DFT results

| Formula | Space group | System | Functional | Remark | Result |
|---|---|---|---|---|---|
| Hf3GeO8 | No. 121 | Nb_{Hf}, site 4d at 0 0.5 0.25, in the growth that favours it most | r2SCAN with HSE06 band edges | further charges may be stable | E_form (EF at midgap) -0.13 eV |
| Ba3Si6O9N4 | P3 | - | r²SCAN | - | NLO coefficient d_powder 0.33 pm/V; maximum second-order NLO coefficient d for co-polarized fundamental and SH waves 0.48 pm/V; nonlinear optical Miller delta δM 0.034 pm/V |
| Si0.78125Ge0.09375Sn0.125/Si0.625Ge0.25Sn0.125 on Si0.25Ge0.75(001) | - | - | HSE06 + spin-orbit coupling | - | conduction band discontinuity ΔEc (positive if higher in Si0.625Ge0.25Sn0.125) 0.051 eV; calculated Eg(Si0.78125Ge0.09375Sn0.125) 0.900 eV |
| La6IrBr11 | No. 12 | - | r2SCAN+rVV10 | - | EFG tensor eigenvalue Vzz for Ir 95.8 ×10²¹ V/m²; quadrupole asymmetry parameter for iridium 0.09; Ir quadrupolar coupling constant CQ (absolute value) 1891 MHz; highest-frequency Ir NQR line 947 MHz |
| AuV3O9 | No. 15 | 197Au nuclear gamma resonance (NGR) spectrum | r²SCAN | - | quadrupolar splitting for Au -1.37 mm/s; EFG tensor eigenvalue Vzz for Au -12.9 ×10²¹ V/m²; quadrupole asymmetry parameter for gold 0.14 |
| La6RuIr2 | P21/c | 193Ir Mössbauer spectrum | r²SCAN | - | quadrupolar splitting for Ir -3.34 mm/s; EFG tensor eigenvalue Vzz for Ir -21.6 ×10²¹ V/m²; quadrupole asymmetry parameter for iridium 0.18 |
| Zr2FePdBi2 | No. 122 | - | HSE06 + spin-orbit coupling | - | undoped electrical conductivity over relaxation time at 600 K 0.00063 ×10¹⁸ per Ω m s; undoped electrical conductivity over relaxation time at 900 K 0.030 ×10¹⁸ per Ω m s |
| Cs2BiF6 | No. 225 | - | r²SCAN | - | distance to the convex hull 60 meV per atom; cohesive energy (E_coh) 3.61 eV atom⁻¹; mass density 4.81 g/cm^3; DFT+SOC formation energy -2.554 eV atom⁻¹ |